Compound  Symmetry  Method  Bulk modulus [GPa]
In$_{2}$Ir$_{2}$Sr  #139  PET-OMat-S (machine-learned potential)  96
PbCs$_{2}$Cl$_{4}$Br$_{2}$  #139  PET-MAD-S 1.6 (machine-learned potential)  12
TiPdAl  P-62m  PBEsol  142
Ta3WCN3  Pm  PBEsol  370
YSeF  #186  SevenNet-0 (machine-learned potential)  57
SnSi$_{3}$GeO$_{9}$  #5  PBEsol  111
Pb$_{4}$C$_{3}$Ge  #121  PET-MAD-S 1.6 (machine-learned potential)  69
ZnAuY$_{2}$  #123  PBEsol  80